Simulation summary

Mg$_{2}$ScAu$_{2}$Ga$_{2}$ (No. 166) was studied in PET-OMat-S (machine-learned potential), where its heat of formation equals -0.5 eV per atom. Within HSE, RbAsH$_{4}$ (No. 5) (remark: doubtful: it includes the strain energy of another functional's geometry) is found to have a heat of formation of 0.0 eV per atom. BaMgAg$_{2}$P$_{2}$O$_{8}$ (No. 147) was studied in SevenNet-0 (machine-learned potential), where its heat of formation equals -2.2 eV per atom. Within RPA@r2SCAN, BiAsSe$_{3}$ (No. 160) is found to have a heat of formation of -0.2 eV per atom. CaGe$_{4}$O$_{4}$ (No. 141) was studied in BEEF-vdW (remark: doubtful: it relaxed to a cell whose proportions differ from the given one's by over 8%), where its heat of formation equals -0.9 eV per atom. TiNiAl$_{4}$ (No. 2) was studied in DFT-LDA (remark: doubtful: it includes the strain energy of another functional's geometry), where its heat of formation equals -0.4 eV per atom. Ti$_{3}$VCr$_{2}$N$_{2}$ (No. 164) was studied in GGA-PBEsol, where its heat of formation equals -0.8 eV per atom. Within DFT-LDA, KSeO$_{4}$ (No. 2) (remark: doubtful: it includes the strain energy of another functional's geometry) is found to have a heat of formation of -1.2 eV per atom.